First-principles data

- wurtzite aluminum nitride, [1-100], [0001] shear strain component = +3.38%: GW (G0W0 from PBE) computed band gap 5.59 eV; vs expt.: unstrained AlN (2H, P63mc): band gap = 6.2 eV (300 K)
- As5Ga4In (space group R3m, no. 160): GFN1-xTB (tight binding) lowest optical phonon at the zone centre (negative if imaginary) 22.37 cm⁻¹
- Mo2SSe3 (space group P3m1, no. 156): DFT (PBE) computed smallest direct gap 1.188 eV
- Ruddlesden–Popper O7Sr3Ti2 (space group I4/mmm, no. 139): AM05 mean electron effective mass 0.58 m_e